Calculated properties

We ran DFT (LDA) on a sheet of MoSSe (+4.8% biaxial strain in its plane) and found that its energy difference ΔE with respect to the unstrained lattice is 64.12 meV/atom and its mean normal membrane stress (tension positive) is 6.655 N/m. We ran GFN1-xTB (tight binding) on InGa$_{3}$O$_{6}$ [Cm, no. 8] (+0.8% strain applied along the [001] axis) and found that its energy difference ΔE with respect to the unstrained lattice is 0.383 meV/atom and its longitudinal stress in uniaxial tension (+) or compression (−) is 1.308 GPa. We ran DFT (LDA) on Cu$_{4}$Zn$_{4}$AsP$_{3}$ [P$\bar{4}$3m, no. 215] (biaxially strained by +1.5% in the (001) plane) (remark: doubtful) and found that its energy difference ΔE with respect to the unstrained lattice is 1.643 meV/atom. We ran PET-MAD-S 1.6+D3(BJ) (machine-learned potential) on Mg2C [Fm-3m] (-3.6% uniaxial strain along [001], other dimensions held) and found that its energy difference ΔE with respect to the unstrained lattice is 16.23 meV/atom and its longitudinal stress in uniaxial tension (+) or compression (−) is -11.41 GPa. When a freestanding sheet of WSeTe (isotropic in-plane strain of -1%) is calculated with CHGNet 0.3.0 (machine-learned potential), the energy difference ΔE with respect to the unstrained lattice is 2.366 meV/atom and the mean normal membrane stress (tension positive) is -1.023 N/m. When WTiO4 [P21/c] (-1% uniaxial strain along [100]) is calculated with PET-OMat-S (machine-learned potential), the energy difference ΔE with respect to the unstrained lattice is 0.872 meV/atom and the longitudinal stress in uniaxial tension (+) or compression (−) is -2.015 GPa. We ran MACE-MPA-0 (machine-learned potential) on ZrTi$_{3}$Se$_{8}$ [P$\bar{4}$m2, no. 115] (biaxially strained by +2% in the (100) plane) and found that its energy difference ΔE with respect to the unstrained lattice is 2.821 meV/atom and its mean in-plane normal stress in the tension-positive convention is 0.884 GPa. When GaAlP2 [Pmc21] (+1.12% shear strain between [010] and [001]) is calculated with GFN1-xTB (tight binding), the energy difference ΔE with respect to the unstrained lattice is 0.226 meV/atom and the shear stress is 0.318 GPa. We ran DFT-PBEsol on Mg$_{4}$ZrSnO$_{8}$ [P2/m, no. 10] (biaxially strained by +3% in the (001) plane) and found that its energy difference ΔE with respect to the unstrained lattice is 15.70 meV/atom and its mean in-plane normal stress in the tension-positive convention is 7.324 GPa. When Li2Ag2Sn2Sb3As [Fmm2] (-2.4% biaxial strain in the (100) plane) is calculated with DFT-PBE, the energy difference ΔE with respect to the unstrained lattice is 6.762 meV/atom and the mean in-plane normal stress in the tension-positive convention is -1.675 GPa. When cesium tin(IV) iodide [Fm$\bar{3}$m, no. 225] (biaxially strained by -2% in the (001) plane) is calculated with DFT-r2SCAN, the energy difference ΔE with respect to the unstrained lattice is 2.011 meV/atom and the mean in-plane normal stress in the tension-positive convention is -0.355 GPa. When MgZn$_{3}$O$_{4}$ [Amm2, no. 38] (-3.6% strain applied along the [010] axis) is calculated with r2SCAN+D3(BJ), the energy difference ΔE with respect to the unstrained lattice is 5.793 meV/atom and the longitudinal stress in uniaxial tension (+) or compression (−) is -4.494 GPa. We ran GFN1-xTB (tight binding) on In2GaN3 [Cm] (-1.2% uniaxial strain along [001]) and found that its energy difference ΔE with respect to the unstrained lattice is 0.588 meV/atom and its longitudinal stress in uniaxial tension (+) or compression (−) is -0.996 GPa. When TiMo$_{5}$ [P4/mmm, no. 123] (+2% strain applied along the [100] axis) is calculated with DFT-PBE, the energy difference ΔE with respect to the unstrained lattice is 5.555 meV/atom and the longitudinal stress in uniaxial tension (+) or compression (−) is 5.982 GPa. We ran DFT-PBE on MgZnO$_{2}$ [R3m, no. 160] (biaxially strained by +0.8% in the (0001) plane) and found that its energy difference ΔE with respect to the unstrained lattice is 1.239 meV/atom and its mean in-plane normal stress in the tension-positive convention is 1.972 GPa. When Li$_{2}$ZrMoO$_{4}$ [P$\bar{6}$m2, no. 187] (+3% biaxial strain in (0001), no Poisson relaxation) is calculated with MACE-MPA-0 (machine-learned potential), the energy difference ΔE with respect to the unstrained lattice is 21.66 meV/atom and the mean in-plane normal stress in the tension-positive convention is 10.61 GPa. When H₂HgSnO₄ [#26] (under biaxial strain of +2% in the (001) plane) is calculated with DFT-PBEsol, the energy difference ΔE with respect to the unstrained lattice is 4.034 meV/atom and the mean in-plane normal stress in the tension-positive convention is 3.133 GPa. When GaAlN$_{2}$ [P3m1, no. 156] (+2% biaxial strain in (0001), no Poisson relaxation) is calculated with PET-OMAD-S (machine-learned potential), the energy difference ΔE with respect to the unstrained lattice is 12.64 meV/atom and the mean in-plane normal stress in the tension-positive convention is 8.843 GPa. We ran MACE-MPA-0 (machine-learned potential) on Cu$_{3}$Au$_{3}$Sn$_{2}$ [P$\bar{6}$m2, no. 187] (biaxially strained by -0.8% in the (10$\bar{1}$0) plane) and found that its energy difference ΔE with respect to the unstrained lattice is 0.206 meV/atom and its mean in-plane normal stress in the tension-positive convention is -0.220 GPa. We ran MACE-MPA-0 (machine-learned potential) on Heusler MnPd$_{2}$Sb ([001] axis strained by +1.6%, remaining dimensions unchanged) and found that its energy difference ΔE with respect to the unstrained lattice is 1.704 meV/atom and its longitudinal stress in uniaxial tension (+) or compression (−) is 1.986 GPa. We ran PET-OMat-S (machine-learned potential) on Cs$_{2}$AgCrCl$_{6}$ [P$\bar{3}$m1, no. 164] (+1% strain applied along the [11$\bar{2}$0] axis) and found that its energy difference ΔE with respect to the unstrained lattice is 0.155 meV/atom and its longitudinal stress in uniaxial tension (+) or compression (−) is 0.161 GPa. When Li2FeP2S6 [P312] (+0.5% biaxial strain in the (0001) plane) is calculated with MACE-MPA-0 (machine-learned potential), the energy difference ΔE with respect to the unstrained lattice is 0.296 meV/atom and the mean in-plane normal stress in the tension-positive convention is 0.500 GPa. When MoGeSi [Cmmm, no. 65] ([001] axis strained by +2.4%, remaining dimensions unchanged) is calculated with PET-MAD-S 1.6 (machine-learned potential), the energy difference ΔE with respect to the unstrained lattice is 9.965 meV/atom and the longitudinal stress in uniaxial tension (+) or compression (−) is 9.439 GPa. We ran DFT-PBEsol on PZT 50/50 [Pmm2, no. 25] (biaxially strained by -1.6% in the (001) plane) and found that its energy difference ΔE with respect to the unstrained lattice is 3.721 meV/atom and its mean in-plane normal stress in the tension-positive convention is -2.518 GPa. We ran DFT-PBEsol on CuInSn$_{2}$P$_{4}$ [I$\bar{4}$, no. 82] (+1.2% shear, axes [100] and [001]) and found that its energy difference ΔE with respect to the unstrained lattice is 0.516 meV/atom and its shear stress is 0.600 GPa. We ran PET-OMat-S+D3(BJ) (machine-learned potential) on W$_{2}$Mo$_{2}$S$_{7}$Se [Cm, no. 8] (biaxially strained by +1.2% in the (100) plane) and found that its energy difference ΔE with respect to the unstrained lattice is 4.124 meV/atom and its mean in-plane normal stress in the tension-positive convention is 3.007 GPa. When ilmenite CdSnO3 [R-3] (+1.6% uniaxial strain along [0001]) is calculated with DFT-PBEsol, the energy difference ΔE with respect to the unstrained lattice is 1.174 meV/atom and the longitudinal stress in uniaxial tension (+) or compression (−) is 2.032 GPa. When TiTa$_{2}$W$_{3}$ [P2/m, no. 10] (biaxially strained by +2.4% in the (100) plane) is calculated with PET-MAD-S 1.6 (machine-learned potential), the energy difference ΔE with respect to the unstrained lattice is 17.42 meV/atom and the mean in-plane normal stress in the tension-positive convention is 6.951 GPa. We ran DFT-PBEsol on In$_{2}$PAs [R3m, no. 160] (biaxially strained by -3% in the (0001) plane) and found that its energy difference ΔE with respect to the unstrained lattice is 20.07 meV/atom and its mean in-plane normal stress in the tension-positive convention is -4.119 GPa. We ran MACE-MPA-0 (machine-learned potential) on zinc sulfide [P6$_{3}$mc, no. 186] (biaxially strained by +1.5% in the (0001) plane) and found that its energy difference ΔE with respect to the unstrained lattice is 4.091 meV/atom and its mean in-plane normal stress in the tension-positive convention is 2.112 GPa. When Cu$_{6}$GaSn [Pmm2, no. 25] (+1.6% biaxial strain in (001), no Poisson relaxation) is calculated with DFT-PBEsol, the energy difference ΔE with respect to the unstrained lattice is 5.625 meV/atom and the mean in-plane normal stress in the tension-positive convention is 4.521 GPa. When rock-salt SrO [Fm-3m] (+1% uniaxial strain along [001]) is calculated with rigid-ion Morse (force field), the energy difference ΔE with respect to the unstrained lattice is 0.827 meV/atom and the longitudinal stress in uniaxial tension (+) or compression (−) is 1.527 GPa.